Ti4Al3Ag in I4/mmm / r²SCAN / volume: 16.2 Å^3/atom